DFT results

According to scalar-relativistic r2SCAN, a pair of neutral Lu and Re atoms in vacuum (lowest electronic state found, relative to the separate atoms) (remark: not checked against measurements) has an interaction energy at a separation of 0.4 Å of 10125.2 eV, an interaction energy at a separation of 0.45 Å of 7055.7 eV, an interaction energy at a separation of 0.5 Å of 4963.5 eV, an interaction energy at a separation of 0.6 Å of 2521.3 eV, an interaction energy at a separation of 0.7 Å of 1347.7 eV and an interaction energy at a separation of 0.8 Å of 756.7 eV.